Computed values

Calculations on Na on Si's site in beta-Si3N4 [P63/m] with HSE06 (remark: this charge state isn't settled) yield a nearest-neighbour Na–N distance, charge state -2 of 2.20 Å, a distance of the Na atom from the lattice site, charge -2 of 1.99 Å, a nearest-neighbour Na–N distance, charge state -3 of 2.05 Å and a distance of the Na atom from the lattice site, charge -3 of 0.14 Å. Calculations on the gas-phase ion-pair formation e⁻ + AlCpH2 → AlH2⁺ + Cp⁻ + e⁻ with PBE0-D3(BJ)//ωB97X-D3(BJ) (remark: not checked against measurements) yield a thermodynamic threshold (T = 0 K) of 8.82 eV. With r²SCAN+rVV10, we obtain for Cd/h-BN free-standing monolayer with a pentagon-heptagon grain boundary, tilt angle 21.8°, homoelemental B-B bonds (one Cd atom) (adsorbed from above) a net Bader charge of Cd of 0.06 e, an atomic moment of cadmium by Hirshfeld analysis of 0.00 μ_B, a net magnetic moment (spin) of 0 μ_B and a closest Cd–B distance of 3.02 Å. With r²SCAN + T-matrix and Boltzmann transport, we obtain for a Pd atom occupying a Ga lattice site in GaAs (net charge -1 per defect, number density 1 x 10^20/cm^3, scattering by free charge carriers excluded) (remark: this method missed its lab check on dopants that give free carriers; the defect's scattering is probably a little low; rough, as its electronic state depends on the k-points; rough, as an atom is too loosely held to be harmonic; sensitive to a small gap between the defect's levels) a mean phonon-defect scattering rate at 0.5 THz (force-constant perturbation only) of 0.15 ns⁻¹, a mean phonon-defect scattering rate at 1 THz (force-constant perturbation only) of 17 ns⁻¹, a mean phonon-defect scattering rate at 1.5 THz (force-constant perturbation only) of 48 ns⁻¹, a mean phonon-defect scattering rate at 2 THz (force-constant perturbation only) of 76 ns⁻¹, a mean phonon-defect scattering rate at 3 THz (force-constant perturbation only) of 55 ns⁻¹ and a mean phonon-defect scattering rate at 4 THz (force-constant perturbation only) of 11 ns⁻¹. With r²SCAN-D4/SMD//B3LYP-D4, we obtain for the reaction of H$_3$PO$_4$ with Ti(OH)$_2$F–OTi(OH)$_3$ (model compound for TiO$_2$) that cleaves the Ti–O linkage in aqueous solution (3 additional explicit water molecules, 1 M etchant, pathway in which the metal first binds the incoming group) (remark: this method missed its lab check; no saddle was found, so a constrained structure stands in for it; includes the metal's uptake of water; the metal may hold too few waters; forms with a further bridge, which can be much lower, were left out) a relative Gibbs energy of TS3 (Ti-O scission, 25 °C, separated reactants = 0) of 3.1 kJ mol⁻¹. With rev-vdW-DF2//r²SCAN+rVV10, we obtain for H2 adsorbed on amorphous Al2O3 with 7.2 OH per nm², carrying the product of MoCl5 → MoCl4* + Cl* (with one of the surface's O pulled off it and onto the Mo in the product's settled form, so that the unit has no bond to the surface) (1.11 nm² surface unit cell) (remark: not checked against measurements; one patch of a glass that a learned potential made; the precursor's own reaction is doubtful; the slab has a lower form) an energy of molecular adsorption, with negative values meaning bound of -0.06 eV. With r2SCAN, we obtain for the aluminum vacancy on the Al/Ru-terminated (110) face of Ru$_2$Al$_3$ in the Os$_2$Al$_3$ structure (ideal bulk termination) (remark: not checked against measurements; its lowest form is Ru vacancy plus Ru on Al's site; this ideal face wouldn't be stable in equilibrium; uses lower magnetic states in which it wasn't relaxed) a hop-rate prefactor across [$\bar{1}$10] (Vineyard, harmonic approximation) of 87 THz and a magnitude of the imaginary phonon frequency at the diffusion saddle point, across [$\bar{1}$10] of 3.7 THz. With RPBE, we obtain for Zn at the Cu(111)/Ru(0001) coincidence interface (interfacial solute density of one atom per 0.72 nm², 13:12 surface cells in coincidence at 16.1°, ruthenium layer strained by -2.7% and -2.7%) (remark: the same calculation in r2SCAN missed its lab check; an idealized interface, with no sites tried inside the Ru; the conductor would break within itself first) a Rice-Wang change in cleavage work per impurity atom (negative when embrittling), impurity left on the Cu side of the cleaved interface of -0.05 eV. Calculations on Ta$_3$Ga$_2$ [P4/mbm] (at the r2SCAN equilibrium geometry) with LAK yield a ballistic conductance per unit area across the (001) plane of 0.555 ×10¹⁵ S/m², a ballistic conductance per unit area across the (100) plane of 0.327 ×10¹⁵ S/m², a ballistic conductance per unit area across the (110) plane of 0.308 ×10¹⁵ S/m², a ballistic conductance per unit area across the (101) plane of 0.505 ×10¹⁵ S/m² and a ballistic conductance per unit area across the (111) plane of 0.470 ×10¹⁵ S/m². Calculations on an antipolar o-ZrO$_2$ (100) film (Pbca, freestanding, 6 cation layers thick) (planes indexed in a 10.1 Å × 5.3 Å × 5.1 Å cell, peroxide-type O adatom coverage of 2 per 27 Å² cell on each face) with PBEsol on r²SCAN+rVV10 geometries (remark: not checked against measurements) yield a surface formation energy (mean of both faces, relative to the crystal and free O2 at 0 K) of 1.78 J/m^2, a relative energy ΔE taking the bulk m-phase (P21/c) and isolated O$_2$ at 0 K as zero of 537.5 meV per cation, a parent bulk phase energy with the monoclinic (P21/c) bulk set to zero of 41.0 meV per cation, an oxygen adsorption energy E$_{ads}$ per adatom in the peroxo configuration, with respect to the clean film and O$_2$ (exothermic if negative) of 0.048 eV and an absolute vacuum-level difference between the two surfaces of 0.00 eV. With HSE06-D3(BJ)//r²SCAN+rVV10 with a CCSD(T) cluster correction, we obtain for the etch step (*O)3Si(CH3) + H2O(g) → (*O)2Si(CH3)(OH) + *OH (H2O breaking the Si-O back bond) on α-cristobalite SiO2(101) with 4.9 Si-CH3 per nm² (1.63 nm² supercell) (remark: r2SCAN+rVV10 missed its lab check on barriers; a lower path may exist) an activation energy from the adsorbed state of 1.93 eV, a relative TS energy (separated reactants = 0) of 1.62 eV, a reverse activation energy of 0.47 eV and an overall activation energy (maximum energy increase from any state to any subsequent state) of 1.93 eV. Calculations on cyclo[C(CH$_2$CH$_3$)CH$_2$CH$_2$CHCHCH]* → cyclo[C(CH$_2$CH$_3$)CH$_2$CHCHCHCH]* + H* on Ru(0001) with rev-vdW-DF2 (remark: not checked against measurements) yield a reaction energy at infinite separation of the adsorbed species of -0.78 eV. With collision-limit rate theory on PBE0-D3(BJ)//ωB97X-D3(BJ), we obtain for the protonolysis reaction ScCl$_3$ + (CH$_3$)$_3$CNH$_2$ → Sc((CH$_3$)$_3$CNH)Cl$_2$ + HCl in the gas phase (remark: the same calculation in ωB97M-V missed its lab check on rates; no saddle was found, and the real rate may be far lower; the pair may be trapped as a complex) a log10 of an upper limit on the rate constant (cm³ molecule⁻¹ s⁻¹) at 100 °C in the high-pressure limit of -22.6, a log10 of an upper limit on the rate constant (cm³ molecule⁻¹ s⁻¹) at 200 °C in the high-pressure limit of -20.0, a log10 of an upper limit on the rate constant (cm³ molecule⁻¹ s⁻¹) at 300 °C in the high-pressure limit of -18.4 and a log10 of an upper limit on the rate constant (cm³ molecule⁻¹ s⁻¹) at 400 °C in the high-pressure limit of -17.2. With ωB97M-V//ωB97X-D3(BJ), we obtain for the gas-phase dissociation MoOCl(NEt2) → MoO(NEt2) + Cl (remark: not checked against measurements; a ground state's spin is unsure) a BDE(0 K) of 4.49 eV. With binary-encounter-Bethe (BEB) theory on Hartree-Fock orbitals with an ωB97M-V threshold, we obtain for gaseous Ir(CO)(CNMe) (name: carbonyl(methyl isocyanide)iridium) (remark: not checked against measurements; Hartree-Fock's electronic state may differ from DFT's) a Maxwellian EII rate coefficient at kT_e = 2 eV of 9.1e-16 m³/s, a Maxwellian EII rate coefficient at kT_e = 3 eV of 5.2e-15 m³/s, a Maxwellian EII rate coefficient at kT_e = 5 eV of 2.6e-14 m³/s and a Maxwellian EII rate coefficient at kT_e = 10 eV of 1.2e-13 m³/s. With PBEsol, we obtain for Pca2_1 HfO$_2$:(Y,Si) with 12.5% Y and 6.25% Si on the cation sublattice and 3.12% charge-compensating V_O on the O sublattice (zero pressure, single Hf$_{26}$Y$_4$Si$_2$O$_{62}$ SQS realization, uniform (no nucleation or domain walls) switching via Pbcm with through-plane O displacement past the cations) (remark: not checked against measurements; the polar phase is strongly distorted) a ΔE$_{sw}$ (switching barrier) of 182.1 meV per formula unit, a relative energy of the reversed state (initial state = 0, dopants not redistributed) of 29.6 meV per formula unit and a spontaneous polarisation along c, taken as half the switched charge of 74.5 μC/cm². Calculations on gaseous Ca(allyl)2⁺ (doublet, cation of: bis(allyl)calcium) with ωB97X-D3(BJ) yield a zero point energy (ZPE) of 3.723 eV. With PBE0-D3(BJ), we obtain for gaseous PMe2F a permanent electric dipole moment of 2.14 D, a HOMO level of -6.87 eV, a theoretical H-L gap of 6.69 eV, a ZPE of 203.3 kJ mol⁻¹, a standard molar entropy at 298 K of 313 J/(mol K) and an ω of the strongest IR band (harmonic) of 775 1/cm. With r2SCAN, we obtain for cobalt at the coincidence-lattice interface between the (001) faces of Cu and TiN (substitutional at the Cu site under greatest compression, 0.83 nm² per solute, 13:9 supercell matching, rotation 33.7°, in-plane strain in TiN of 1.5% and 1.5%) (remark: not checked against measurements; an idealized interface, with no sites tried inside the TiN) a segregation energy relative to a substitutional site in bulk Cu (negative = favorable segregation) of 0.05 eV. With ωB97M(2)//PBE0-D3(BJ), we obtain for the gas-phase reaction Ge(OMe)4 + HF → GeF(OMe)3 + MeOH (remark: not checked against measurements; the barrier from the reactants' complex may be much higher) an enthalpy of activation at 298 K (one step, relative to separated reactants) of 23.6 kJ mol⁻¹. With scalar-relativistic Hartree-Fock, we obtain for an isolated pair of neutral Nb and Pt atoms (lowest electronic state found, spin-unrestricted) (remark: unlike r2SCAN's) a net unpaired electron count at an internuclear distance of 0.35 Å of 3, a net unpaired electron count at an internuclear distance of 0.45 Å of 5 and a net unpaired electron count at an internuclear distance of 0.7 Å of 5. With r²SCAN+rVV10, we obtain for HfF$_4$ on NH-terminated TiN(111), with 1 ML NH in the next-layer N sites (intact molecule, surface coverage 1.08 nm^-2) (remark: an idealized termination) an E$_{def}$,surf of 0.77 eV, a deformation energy of the adsorbate of 2.88 eV, an interaction energy of the strained adsorbate and surface in the distortion/interaction analysis of -5.11 eV, a change in nonlocal dispersion energy on adsorption of -0.44 eV, a ΔZPE_ads of 0.02 eV and a harmonic wavenumber of the highest-frequency adsorbate mode of 622 1/cm. With rev-vdW-DF2, we obtain for CsCl-type RuSi(110) slab with Ru/Si termination and an OH adsorbate layer (0.97 nm² surface supercell) (remark: the surface itself rearranges) a work function of the adsorbate-covered surface at 14.4 per nm² of 4.70 eV and an average net Bader charge on each adsorbate at 14.4 nm^-2 of -0.72 e. Calculations on Mg on Sn's site in rutile SnO2 [P42/mnm] (charge +1, spin 3/2, about Cs symmetry, nucleus: Sn with 6 O at 2.06 to 2.10 Å, 4.26 Å from the atom with the most spin, mean of 2 alike) with DD-PBE0 on HSE06 geometries (remark: a lower, rearranged state exists; the ground state is unsure; the isotropic part lacks core polarization) yield a ¹¹⁹Sn isotropic hyperfine parameter of 6.90 MHz and an axial component b of the tin-119 hyperfine tensor (A∥ = A$_{iso}$ + 2b) of -0.37 MHz.